Computed values

monoclinic ordered K₀.₅Li₀.₅FeCl₄ (space group C2/m) was studied in r²SCAN+U+rVV10, where its theoretical Eg (direct) equals 2.69 eV.